Calculated properties

PBEsol predicts that Bi$_2$CsF$_8$Rb in C2, monoclinic has a Voigt–Reuss–Hill shear modulus of 20.15 GPa, an aggregate Young's modulus Y (VRH) of 52.79 GPa, a Poisson's ratio (Voigt–Reuss–Hill average) of 0.310, a longitudinal sound speed in the polycrystalline material of 3.556 km/s and a transverse sound velocity v$_t$ of the polycrystalline aggregate of 1.867 km/s.